{"compound": "intermetallic Mg₂MnRh₃", "space_group": "P4/mmm", "method": "vdW-DF2", "average DOS within approximately ±0.4 eV of the Fermi level [states/eV per atom]": 0.741, "maximum local spin moment [μ_B]": 3.071}
{"compound": "Ga2Al2NP3", "space_group": "Pm", "system": "As substituting for N (next to 2 Al and 2 Ga), 1 in 4", "method": "r²SCAN+D3(BJ)", "substitution energy E_sub [eV]": -0.14}
{"compound": "ordered RbKZnSi₀.₅Ge₀.₅", "space_group": "Amm2", "method": "DFT-r2SCAN", "V/N [Å^3/atom]": 32.4}
{"compound": "AlHRbSb", "space_group": "R3m", "method": "DFT-PBEsol", "remark": "doubtful", "directional harmonic mean hole mass ⟨1/mh*⟩⁻¹ [m_e]": 0.271}